Calculations on N2O3Ti3 [Cm, #8] (+1% biaxial strain in the (010) plane, other dimensions held) with PET-OMAD-S (machine-learned potential) yield an energy relative to the unstrained cell of 2.759 meV/atom and a mean in-plane stress, positive in tension of 3.933 GPa. Calculations on zinc-blende ZnS [F-43m] (+1% biaxial strain in the (111) plane) with PET-OMat-S (machine-learned potential) yield an energy relative to the unstrained cell of 1.875 meV/atom and a mean in-plane stress, positive in tension of 1.452 GPa. With rigid-ion Morse (force field), we obtain for ordered Ba0.5Sr0.5TiO3 [I4mm, #107] (-1% biaxial strain in the (100) plane) (remark: doubtful) an energy relative to the unstrained cell of 2.797 meV/atom and a mean in-plane stress, positive in tension of -3.643 GPa. Calculations on MnVSi2 [P21] (-3.6% uniaxial strain along [010]) with MACE-MPA-0 (machine-learned potential) yield an energy relative to the unstrained cell of 13.33 meV/atom and a uniaxial stress, positive in tension of -9.603 GPa. Calculations on ordered W0.25Mo0.75N [C2/m, #12] (-3% uniaxial strain along [010]) with PET-OMat-S (machine-learned potential) yield an energy relative to the unstrained cell of 13.87 meV/atom and a uniaxial stress, positive in tension of -14.99 GPa. With LDA, we obtain for ReWS2Se2 [P-6m2] (-2% uniaxial strain along [1-100]) (remark: doubtful: it includes the strain energy of another functional's geometry) an energy relative to the unstrained cell of -11.28 meV/atom. With PET-OMat-S (machine-learned potential), we obtain for CO4Si [I41md, #109] (+2.4% uniaxial strain along [110]) an energy relative to the unstrained cell of 1.680 meV/atom and a uniaxial stress, positive in tension of 2.282 GPa. With PET-OMat-S (machine-learned potential), we obtain for CdHg5S6 [Pm, #6] (-0.75% biaxial strain in the (001) plane) an energy relative to the unstrained cell of 0.802 meV/atom and a mean in-plane stress, positive in tension of -0.667 GPa. With PET-OMat-S (machine-learned potential), we obtain for PdCrO2 [C2/m] (-1% biaxial strain in the (001) plane) (remark: doubtful) an energy relative to the unstrained cell of 2.090 meV/atom and a mean in-plane stress, positive in tension of -2.870 GPa. With SevenNet-l3i5 (machine-learned potential), we obtain for ordered Ge0.5Si2.5N4 [I-4, #82] (+1.5% uniaxial strain along [110], other dimensions held) an energy relative to the unstrained cell of 3.207 meV/atom and a uniaxial stress, positive in tension of 6.746 GPa. With PBE, we obtain for ordered AlP0.25As0.75 [Amm2, #38] (-2.4% biaxial strain in the (001) plane) an energy relative to the unstrained cell of 9.813 meV/atom and a mean in-plane stress, positive in tension of -2.906 GPa. Calculations on thortveitite-type magnesium diarsenate (-1% biaxial strain in the (001) plane) with PBE yield an energy relative to the unstrained cell of 1.269 meV/atom and a mean in-plane stress, positive in tension of -1.431 GPa. With PBE, we obtain for rock-salt LiCl [Fm-3m] (+1% uniaxial strain along [111]) an energy relative to the unstrained cell of 0.323 meV/atom and a uniaxial stress, positive in tension of 0.603 GPa. Calculations on Cu2In2SbSn [P-4m2, #115] (+4.5% biaxial strain in the (001) plane, other dimensions held) with SevenNet-0 (machine-learned potential) yield an energy relative to the unstrained cell of 29.19 meV/atom and a mean in-plane stress, positive in tension of 4.051 GPa. With MACE-MPA-0 (machine-learned potential), we obtain for ordered Hf0.5Ti0.5VO4 [P2, #3] (+1.6% biaxial strain in the (001) plane) an energy relative to the unstrained cell of 4.349 meV/atom and a mean in-plane stress, positive in tension of 3.526 GPa. With PET-OMat-S (machine-learned potential), we obtain for Co2IrTa [P4/mmm, #123] (+3.38% shear strain between [110] and [001]) an energy relative to the unstrained cell of 8.835 meV/atom and a shear stress of 6.340 GPa. Calculations on MnMoGe2 [P21] (+2% biaxial strain in the (001) plane, other dimensions held) with MACE-MPA-0 (machine-learned potential) yield an energy relative to the unstrained cell of 9.370 meV/atom and a mean in-plane stress, positive in tension of 4.786 GPa. With PET-MAD-S 1.6 (machine-learned potential), we obtain for Ga3Hf5 [P63/mcm, #193] (+2.4% biaxial strain in the (0001) plane, other dimensions held) an energy relative to the unstrained cell of 20.17 meV/atom and a mean in-plane stress, positive in tension of 6.517 GPa. Calculations on calcite lutetium orthoborate [R-3c, #167] (+2% biaxial strain in the (0001) plane) with r²SCAN (remark: doubtful) yield an energy relative to the unstrained cell of 7.329 meV/atom. With GFN1-xTB (tight binding), we obtain for CoNiSi2 [Pmn21] (+3% biaxial strain in the (100) plane) an energy relative to the unstrained cell of 11.88 meV/atom and a mean in-plane stress, positive in tension of 4.774 GPa. Calculations on CoFe14Ni [Cmmm, #65] (-1.5% biaxial strain in the (001) plane) with EAM (force field) yield an energy relative to the unstrained cell of 5.773 meV/atom and a mean in-plane stress, positive in tension of -5.460 GPa. Calculations on an ultrathin sheet of SSeTi (-2.4% uniaxial strain in its plane, at right angles to a shortest lattice vector) with MACE-MPA-0 (machine-learned potential) yield an energy relative to the unstrained cell of 4.956 meV/atom and a uniaxial stress, positive in tension of -1.898 N/m. With PET-OMAD-S+D3(BJ) (machine-learned potential), we obtain for CdMgO6Zn4 [P3m1, #156] (+1.6% biaxial strain in the (0001) plane, other dimensions held) an energy relative to the unstrained cell of 5.566 meV/atom and a mean in-plane stress, positive in tension of 4.409 GPa. With GFN1-xTB (tight binding), we obtain for Al2As2GaP [P3m1, #156] (+2% biaxial strain in the (0001) plane, other dimensions held) an energy relative to the unstrained cell of 8.167 meV/atom and a mean in-plane stress, positive in tension of 2.788 GPa. With PET-OMAD-S (machine-learned potential), we obtain for NiPt2Ru [P4/mmm, #123] (-2.4% uniaxial strain along [110]) an energy relative to the unstrained cell of 10.33 meV/atom and a uniaxial stress, positive in tension of -10.79 GPa. With EAM (force field), we obtain for W (wolfram) (-1% biaxial strain in the (110) plane) an energy relative to the unstrained cell of 5.762 meV/atom and a mean in-plane stress, positive in tension of -6.109 GPa. Calculations on ferroelectric LN [R3c, #161] (+1.2% uniaxial strain along [0001]) with PET-MAD-S 1.6+D3(BJ) (machine-learned potential) yield an energy relative to the unstrained cell of 0.932 meV/atom and a uniaxial stress, positive in tension of 2.374 GPa. Calculations on Nb2WRuO8 [Cmm2] (+1% biaxial strain in the (001) plane) with PBE yield an energy relative to the unstrained cell of 2.856 meV/atom and a mean in-plane stress, positive in tension of 4.283 GPa. With PET-MAD-S 1.6 (machine-learned potential), we obtain for Cu4RbTe3 [P4/mmm, #123] (+4.5% biaxial strain in the (001) plane, other dimensions held) an energy relative to the unstrained cell of 22.41 meV/atom and a mean in-plane stress, positive in tension of 2.941 GPa. With PBEsol, we obtain for an ultrathin sheet of Bi5SbTe9 (-1% biaxial strain in its plane) an energy relative to the unstrained cell of 1.513 meV/atom and a mean in-plane stress, positive in tension of -0.745 N/m. With GFN1-xTB (tight binding), we obtain for ZrTi4N5 [R-3m] (+0.8% biaxial strain in the (0001) plane) an energy relative to the unstrained cell of 2.029 meV/atom and a mean in-plane stress, positive in tension of 3.528 GPa. Calculations on ordered W0.5Mo0.5STe [P-6m2, #187] (+0.75% shear strain between [11-20] and [0001]) with r²SCAN+rVV10 yield an energy relative to the unstrained cell of 0.063 meV/atom and a shear stress of 0.129 GPa.